We ran r²SCAN on LiNi3F7 (C2/c) and found that its magnetic moment per atom is 0.00 μ_B/atom. We ran rVV10 on AsBaNi2P (P4mm, no. 99) (FM) and found that its magnetic moment per atom is 0.10 μ_B/atom. We ran GGA-PBEsol on Co2FePt (P-6m2, no. 187) and found that its magnetic moment per atom is 1.54 μ_B/atom. We ran r²SCAN on CInSnV (P3m1, no. 156) (under an applied pressure of 0.5 GPa) and found that its magnetic moment per atom is 0.44 μ_B/atom. We ran GGA-PBE on HfMo2O8Ti (Immm, no. 71) and found that its magnetic moment per atom is 0.33 μ_B/atom. We ran PBE+U on Ba2VOF6 (Cc) and found that its magnetic moment per atom is 0.10 μ_B/atom. When Fe2Pt3Ni3 (P-4m2) (-3% biaxial strain in the (001) plane) is calculated with GGA-PBEsol, the magnetic moment per atom is 1.14 μ_B/atom. We ran RPBE on manganese monotelluride (MnTe) (I-4m2, no. 119) and found that its magnetic moment per atom is 0.00 μ_B/atom. We ran revPBE on FeO3V (R3, no. 146) (cell parameters taken from CrFeO3) and found that its magnetic moment per atom is 0.00 μ_B/atom. In experiments on unstrained FeO3V (phase not stated), the saturation moment per atom is 0.03 μB (4.2 K, at 11 kG, weak net moment, vibrating coil magnetometer). When TiZr2Zn (R-3m) (on the lattice of TiZr2Al) is calculated with GGA-PBE, the magnetic moment per atom is 0.00 μ_B/atom. When Mn3Ni3P2Sb (P-6, no. 174) (cell parameters taken from Mn3Ni3AsP2) is calculated with GGA-PBEsol, the magnetic moment per atom is 0.74 μ_B/atom. When nickel hexathiohypodiphosphate (NiPS3) (C2/m, no. 12) is calculated with rVV10, the magnetic moment per atom is 0.00 μ_B/atom. When AgCrSSe (R3m, no. 160) is calculated with PBE+U, the magnetic moment per atom is 0.75 μ_B/atom. When Co2Mo (P63/mmc, no. 194) (cell parameters taken from TaCo2) is calculated with WC, the magnetic moment per atom is 0.58 μ_B/atom. We ran GGA-PBEsol on Cu2O10Se2Tl (C2/m, no. 12) (remark: doubtful) and found that its magnetic moment per atom is 0.00 μ_B/atom. When GeMn5NiSn (Amm2, no. 38) is calculated with DFT-LDA, the magnetic moment per atom is 1.04 μ_B/atom.